{"formula": "Al/Cu-terminated θ-CuAl2(101) slab with adsorbed CO", "case": "1.41 nm² surface supercell", "xc": "optB88-vdW//rev-vdW-DF2", "remark": "not checked against measurements", "average binding energy per adsorbate at 0.7 per nm², with negative meaning bound [eV]": -0.67, "average binding energy per adsorbate at 4.3 per nm², with negative meaning bound [eV]": -0.88}